When In3NbS6 (C2/m) is calculated with r²SCAN+rVV10, the formation energy is -0.91 eV/atom.
When KBaNb2O6 (Fm-3m) is calculated with DFT-r2SCAN, the formation energy is -2.98 eV/atom.
We ran DFT-r2SCAN on Ca2RhSi (P2_1/c) and found that its formation energy is -0.54 eV/atom.
When LaYMn2As2Te2 (Pmm2) is calculated with r²SCAN+rVV10, the formation energy is -1.20 eV/atom.
We ran DFT-r2SCAN on SrMg2Pt (Cmcm) and found that its formation energy is -0.64 eV/atom.
When W6Ge (Pmmm) is calculated with DFT-r2SCAN, the formation energy is 0.18 eV/atom.
We ran r²SCAN+rVV10 on TaNF2 (P2_1/m) and found that its formation energy is -2.58 eV/atom.
When orthorhombic Y2TiO5 (Pnma) is calculated with r²SCAN+rVV10, the formation energy is -3.79 eV/atom.
We ran DFT-r2SCAN on Ca2Ru3Ir2B4 (Fmmm) and found that its formation energy is -0.48 eV/atom.
When K2BaTe2 (P-3m1) is calculated with r²SCAN+rVV10, the formation energy is -1.52 eV/atom.
We ran DFT-r2SCAN on TiMoSi2 (P2_1/m) and found that its formation energy is -0.52 eV/atom.
When Ti2W3Pt (P4/mmm) is calculated with DFT-r2SCAN, the formation energy is -0.40 eV/atom.
We ran r²SCAN+rVV10 on In3P2 (Cm) (no spin) and found that its formation energy is -0.27 eV/atom.
When AlTiS3 (C2/m) is calculated with r²SCAN+rVV10, the formation energy is -1.43 eV/atom.
We ran DFT-r2SCAN on MnNiP (P-62m) and found that its formation energy is -0.64 eV/atom.
When Nb8Si (P-62m) is calculated with DFT-r2SCAN, the formation energy is 0.08 eV/atom.
We ran r²SCAN+rVV10 on Cu2MgMn3O8 (P4_332) and found that its formation energy is -1.93 eV/atom.
When Hf5TiN5 (C2/m) is calculated with DFT-r2SCAN, the formation energy is -1.72 eV/atom.
We ran r²SCAN+U on BaYCuFeO5 (I4/mmm) and found that its formation energy is -2.48 eV/atom.
When W2Ga3Si (Cmce) (spin-unpolarized) is calculated with DFT-r2SCAN, the formation energy is 0.03 eV/atom.
We ran DFT-r2SCAN on TlCd2AuS4 (I4/m) and found that its formation energy is -0.44 eV/atom.
We ran DFT-r2SCAN on K2MgSn (P63/mmc) and found that its formation energy is -0.23 eV/atom.
We ran DFT-r2SCAN on ZrGaSi2 (Pmma) and found that its formation energy is -0.43 eV/atom.
We ran r²SCAN+U on Cr2GeO5 (Cmcm) and found that its formation energy is -2.11 eV/atom.